Cs2Gd2Se3S in P3m1 / r2SCAN+rVV10 shifted to the HSE06 gap / refractive index at 589 nm (across c) 2.46 / refractive index at 589 nm (along c) 2.36
rhombohedral LaTc3O12 in R3c / r2SCAN shifted to the HSE06 gap / refractive index at 589 nm (across c) 1.97 / refractive index at 589 nm (along c) 1.94